Calculations on InZrN [R-3m] with r2SCAN yield a magnetic moment per atom of 0.00 μ_B/atom. Calculations on Zr<sub>2</sub>Re<sub>2</sub>OsZn [Cmcm] with r2SCAN yield a magnetic moment per atom of 0.00 μ_B/atom. Calculations on SnVO<sub>2</sub> [P1] with r2SCAN+U+rVV10 yield a magnetic moment per atom of 0.06 μ_B/atom. Calculations on KBaAlO<sub>3</sub> [Cc] with r2SCAN yield a magnetic moment per atom of 0.00 μ_B/atom. Calculations on Mn<sub>3</sub>PdF<sub>8</sub> [R-3] with HSE06 yield a magnetic moment per atom of 1.08 μ_B/atom. With r2SCAN+rVV10, we obtain for Ag5AlS4 [P-421c] a magnetic moment per atom of 0.00 μ_B/atom. Calculations on InGe<sub>3</sub>N<sub>3</sub> [R-3] with r2SCAN yield a magnetic moment per atom of 0.00 μ_B/atom. With r2SCAN+rVV10, we obtain for Y2ZnNiSe5 [Cm] (remark: the magnetic order is undecided) a magnetic moment per atom of 0.00 μ_B/atom. Calculations on MoSe [Pnma] with r2SCAN+rVV10 yield a magnetic moment per atom of 0.00 μ_B/atom. Calculations on LaLu2N3 [P-3m1] with r2SCAN yield a magnetic moment per atom of 0.00 μ_B/atom. Calculations on NiTiMoO<sub>6</sub> [Pna2<sub>1</sub>] with r2SCAN+U (remark: the magnetic order is undecided) yield a magnetic moment per atom of 0.22 μ_B/atom. With r2SCAN, we obtain for NiSi<sub>3</sub> [P6<sub>3</sub>/mcm] a magnetic moment per atom of 0.00 μ_B/atom. With r2SCAN, we obtain for MgNb<sub>2</sub>N<sub>4</sub> [P-3m1] a magnetic moment per atom of 0.00 μ_B/atom. Calculations on MnCoIr<sub>2</sub> [P4/mmm] with r2SCAN yield a magnetic moment per atom of 0.34 μ_B/atom. Calculations on RuSF<sub>2</sub> [R-3m] with r2SCAN+rVV10 yield a magnetic moment per atom of 0.00 μ_B/atom. With r2SCAN+rVV10, we obtain for SrHf<sub>2</sub>CoP<sub>4</sub> [R3m] a magnetic moment per atom of 0.00 μ_B/atom. With r2SCAN+rVV10, we obtain for La<sub>2</sub>CoSb<sub>3</sub> [P-1] a magnetic moment per atom of 0.00 μ_B/atom. Calculations on Sc<sub>2</sub>TiAl [P4/mmm] with r2SCAN (remark: the magnetic order is undecided) yield a magnetic moment per atom of 0.63 μ_B/atom. Calculations on SrCu<sub>3</sub> [R-3m] with r2SCAN yield a magnetic moment per atom of 0.00 μ_B/atom. With r2SCAN, we obtain for Nb4Mo2AlBi [Pmmm, #47] a magnetic moment per atom of 0.00 μ_B/atom. Calculations on CrNbN [P4/nmm] with PBEsol yield a magnetic moment per atom of 0.00 μ_B/atom. With r2SCAN, we obtain for Ba<sub>2</sub>HfNbTe<sub>6</sub> [P2<sub>1</sub>] a magnetic moment per atom of 0.00 μ_B/atom. Calculations on LaMoGa [Cmcm] with r2SCAN (remark: the magnetic order is undecided) yield a magnetic moment per atom of 0.05 μ_B/atom. Calculations on Ba<sub>2</sub>PtSiO<sub>6</sub> [R-3m] with r2SCAN yield a magnetic moment per atom of 0.00 μ_B/atom. Calculations on Zn<sub>2</sub>O [Pm] with r2SCAN yield a magnetic moment per atom of 0.00 μ_B/atom. Calculations on LiY [P-3] with r2SCAN (remark: the magnetic order is undecided) yield a magnetic moment per atom of 0.32 μ_B/atom. With r2SCAN, we obtain for LiCuBe<sub>4</sub> [F-43m] a magnetic moment per atom of 0.00 μ_B/atom. With r2SCAN+rVV10, we obtain for SnSe<sub>2</sub> [Pa-3] a magnetic moment per atom of 0.00 μ_B/atom. With r2SCAN, we obtain for BaMn<sub>3</sub>S<sub>4</sub> [Pa-3] a magnetic moment per atom of 0.00 μ_B/atom. With r2SCAN+rVV10, we obtain for FeS [Cmc2<sub>1</sub>] a magnetic moment per atom of 0.00 μ_B/atom. With r2SCAN, we obtain for CaGe2Bi2 [P63/mmc] a magnetic moment per atom of 0.00 μ_B/atom. With r2SCAN, we obtain for Fe<sub>4</sub>Ni<sub>3</sub>PtSi<sub>16</sub> [P-4m2] a magnetic moment per atom of 0.00 μ_B/atom.